[r2SCAN meta-GGA] Cu3Nb2O8 in P-1, (001) surface, 5.8 Å film (remark: not the ground state): surface energy = 0.82 J/m²
[r2SCAN meta-GGA] MgLa₃Al, slab model of the (001) surface, t_film ≈ 11 Å, surface ∥ parent {110}_tet, Lu replacing the outermost La: work function = 3.52 eV